According to PBEsol, cubic intermetallic CaYPt2(110) surface (Fm-3m, cubic) (film thickness 12.1 Å) has an E_surf of 1.04 J m-2.
According to EAM (force field), tetragonal intermetallic Ti3CoPd2(101) surface (P4/mmm, tetragonal) (film thickness 10.8 Å) has an E_surf of 1.75 J m-2.
At the optB88-vdW level, tetragonal intermetallic CaLaYAg(110) surface (P4mm, tetragonal) (film thickness 7.7 Å) (remark: doubtful: it includes the strain energy of another functional's geometry) shows an E_surf of 0.82 J m-2.
At the HSE06 level, trigonal InGeO3(10-10) surface (P-31m, trigonal) (film thickness 4.6 Å) shows an E_surf of 1.02 J m-2.
According to LDA, the (010) surface of monoclinic yttrium scandium indium nitride (YScIn2N4) (P2_1/m, monoclinic) (film thickness 8.3 Å) (remark: doubtful: it includes the strain energy of another functional's geometry) has an E_surf of 2.26 J m-2.
At the PBEsol level, monoclinic intermetallic TiAl6(100) surface (C2/m, monoclinic) (film thickness 14.2 Å) shows an E_surf of 1.03 J m-2.
At the PBEsol level, rhombohedral ordered Hg0.5Zn0.5S0.5Se0.5(11-20) surface (R3m, rhombohedral) (film thickness 6.0 Å) shows an E_surf of 0.26 J m-2.
At the PET-OMat-S (machine-learned potential) level, rhombohedral intermetallic PdNi7(11-20) surface (R-3m, rhombohedral) (film thickness 3.8 Å) shows an E_surf of 2.14 J m-2.
According to PET-OMat-S (machine-learned potential), trigonal intermetallic Pt3Pd2Zn4(11-20) surface (P-3m1, trigonal) (film thickness 8.5 Å) has an E_surf of 1.19 J m-2.
According to LDA, monoclinic ordered CdS0.75Te0.25(010) surface (Cm, monoclinic) (film thickness 10.6 Å) (remark: doubtful: it includes the strain energy of another functional's geometry) has an E_surf of 0.36 J m-2.
According to PET-OMAD-S (machine-learned potential), hexagonal intermetallic Ta2PdAl3(10-10) surface (P6_3/mmc, hexagonal) (film thickness 13.4 Å) has an E_surf of 2.21 J m-2.
At the r2SCAN level, hexagonal intermetallic VAu3(10-10) surface (P6_3/mmc, hexagonal) (film thickness 9.9 Å) (remark: not the ground state; doubtful: it includes the strain energy of another functional's geometry) shows an E_surf of 0.91 J m-2.
At the r2SCAN level, monoclinic intermetallic In5Sn2(001) surface (C2/m, monoclinic) (film thickness 14.7 Å) (remark: doubtful: it includes the strain energy of another functional's geometry) shows an E_surf of 0.37 J m-2.
According to r²SCAN+SOC, the (100) surface of Ta9Nb2 (C2/m) (7.7 Å film) has an E_surf of 2.87 J m-2.
At the PET-OMAD-S (machine-learned potential) level, the (010) surface of Au2Sn2Sb (Cmc21) (12.6 Å film) shows an E_surf of 0.54 J m-2.
At the SevenNet-l3i5 (machine-learned potential) level, the (100) surface of tetragonal yttrium palladium silicide (YPd7Si2) (I4/mmm, tetragonal) (film thickness 8.0 Å) shows an E_surf of 1.30 J m-2.
At the optB86b-vdW level, the (11-20) surface of BaAuO2 (R-3m) (10.4 Å film) (remark: doubtful: it includes the strain energy of another functional's geometry) shows an E_surf of 0.51 J m-2.
At the GAM level, the (001) surface of monoclinic cesium potassium oxide (CsKO) (C2/m, monoclinic) (film thickness 6.8 Å) (remark: doubtful: it includes the strain energy of another functional's geometry) shows an E_surf of 0.12 J m-2.
At the HSE03 level, the (001) surface of CaPdIn2 (Cmcm) (7.7 Å film) (remark: doubtful: it includes the strain energy of another functional's geometry) shows an E_surf of 1.05 J m-2.
According to r2SCAN, the (110) surface of tetragonal magnesium gallium nitride (Mg4Ga2N) (I4_1/amd, tetragonal) (film thickness 4.5 Å) has an E_surf of 1.16 J m-2.
According to MACE-MPA-0 (machine-learned potential), tetragonal intermetallic VIr8(100) surface (I4/mmm, tetragonal) (film thickness 8.1 Å) has an E_surf of 2.93 J m-2.
At the PBEsol level, hexagonal intermetallic HfAuIn(11-20) surface (P-6m2, hexagonal) (film thickness 7.0 Å) shows an E_surf of 1.43 J m-2.
According to r2SCAN, tetragonal intermetallic MnGaSn(001) surface (I4/mmm, tetragonal) (film thickness 6.1 Å) has an E_surf of 0.71 J m-2.
At the PET-MAD-S 1.6 (machine-learned potential) level, the (11-20) surface of hexagonal calcium silver gold arsenide (Ca2AgAuAs2) (P-6m2, hexagonal) (film thickness 8.8 Å) shows an E_surf of 0.86 J m-2.